DFT results

| crystal | symmetry | case | functional | remark | energy of substitution [eV] |
|---|---|---|---|---|---|
| rhombohedral ordered GaP0.2As0.6Sb0.2 | R3m | Si incorporated on the As sublattice (site 1 of 3), 1 in 12 | OFR2 | doubtful: it includes the strain energy of another functional's geometry | 1.0 |
| rhombohedral La2RuNi3 | R-3m | Y incorporated on the La sublattice, 1 in 8 | PET-OMAD-S (machine-learned potential) | - | 0.2 |
| MgV2O4 | P3m1 | Sn substituting for V (site 6 of 6), 1 in 12 | PBEsol | - | 1.9 |
| monoclinic ordered Sn0.4Ge0.6S0.2Te0.8 | Cm | Bi incorporated on the Ge sublattice (6-fold site), 1 in 9 | LAK | doubtful: it includes the strain energy of another functional's geometry | 0.4 |
| TaNb6C3N4 | Cm | F substituting for N (site 4 of 4), 1 in 12 | r²SCAN | - | -0.9 |
| monoclinic ordered In0.5Al0.5P | Cm | Se incorporated on the P sublattice (site 1 of 6), 1 in 18 | MACE-MPA-0 (machine-learned potential) | - | -0.3 |
| tetragonal CoGa4Al | I4/mcm | Zn incorporated on the Al sublattice, 1 in 4 | PBEsol | - | 0.4 |
| W3Mo5 | Pmm2 | V substituting for Mo (site 3 of 5), 1 in 20 | HSE06 | - | -0.6 |
| monoclinic La2ScPdO6 | C2/m | S incorporated on the O sublattice (4-fold site), 1 in 18 | SevenNet-0 (machine-learned potential) | - | 2.2 |
| orthorhombic ordered Sn0.25Si1.25Ge0.5C | Pmm2 | As incorporated on the C sublattice (site 1 of 4), 1 in 16 | HSE06 | - | 0.5 |
| orthorhombic CoNiB | Fdd2 | Fe incorporated on the Co sublattice, 1 in 8 | HSE06 | doubtful: it includes the strain energy of another functional's geometry | -1.4 |
| rhombohedral Sc4PtZn2Ga | R-3m | Hf incorporated on the Sc sublattice (8-fold site), 1 in 16 | r2SCAN-L | doubtful: it includes the strain energy of another functional's geometry | 0.5 |
| tetragonal SrCo2PAs | I4mm | Ir incorporated on the Co sublattice, 1 in 10 | BEEF-vdW | doubtful: it includes the strain energy of another functional's geometry | 0.0 |
| monoclinic BaSrPtO3 | C2/m | Cl incorporated on the O sublattice (site 2 of 3), 1 in 18 | SevenNet-l3i5 (machine-learned potential) | - | 1.3 |
| orthorhombic Sc3Cu | Pnma | Ni incorporated on the Cu sublattice, 1 in 8 | r²SCAN | - | -0.4 |
| trigonal Zr2SnPtSe8 | P3m1 | As incorporated on the Se sublattice (site 3 of 8), 1 in 32 | r2SCAN+D3(BJ) | - | 2.1 |
| orthorhombic ordered In0.75Al0.25As0.5Sb0.5 | Pmm2 | Se incorporated on the As sublattice (next to 4 In), 1 in 8 | r²SCAN | doubtful | 0.1 |
| monoclinic Ba2Ir3O8 | C2/m | Cl incorporated on the O sublattice (site 2 of 3), 1 in 16 | r2SCAN+D3(BJ)-ATM | - | 1.0 |
| SnSiGe2 | Amm2 | Co substituting for Si, 1 in 8 | LDA | doubtful: it includes the strain energy of another functional's geometry | 1.5 |
| Ta2SnO6 | C2/c | Fe substituting for Ta, 1 in 8 | PBEsol | - | 7.1 |
| Fe5Pt3 | Cmmm | Ga substituting for Pt (next to 8 Fe and 4 Pt), 1 in 12 | r2SCAN+rVV10 | - | -0.1 |
| inverse Heusler Mn2CoGe | - | Sb incorporated on the Ge sublattice, 1 in 8 | PBEsol | doubtful | 1.2 |
| PtPd2Al | I4/mcm | Ag substituting for Pt, 1 in 8 | PET-OMat-S (machine-learned potential) | - | 0.5 |
| fcc Fe | - | substitutional Cd atom, 1 in 27 | PBEsol | doubtful | 1.7 |
| tetragonal MgMnAu2 | P4/mmm | Re incorporated on the Mn sublattice, 1 in 8 | GAM | doubtful: it includes the strain energy of another functional's geometry | 3.5 |
| tetragonal TiMn3Ir2Al2 | P-4m2 | Ta incorporated on the Ti sublattice, 1 in 4 | r²SCAN | doubtful: it includes the strain energy of another functional's geometry | 0.9 |
| orthorhombic Ta2O5 | Cmmm | In incorporated on the Ta sublattice, 1 in 12 | HSE06 | doubtful: it includes the strain energy of another functional's geometry | 10.4 |
| Ni3InN | Pm-3m | Cd substituting for In, 1 in 8 | r²SCAN | - | 0.1 |
| tetragonal LaZnAl | P4/nmm | Ga incorporated on the Al sublattice, 1 in 8 | PET-OMAD-S (machine-learned potential) | - | -0.2 |
| orthorhombic Cu3AsTe4 | Pmn2_1 | Al incorporated on the As sublattice, 1 in 4 | PET-MAD-S 1.6 (machine-learned potential) | - | -1.6 |
| Mg2RuH4 | Cmcm | Na substituting for Mg, 1 in 16 | r2SCAN+D3(BJ) | - | 1.6 |
| tetragonal Sr5Bi2O2 | P4/mmm | S incorporated on the O sublattice, 1 in 8 | PBEsol | - | 1.8 |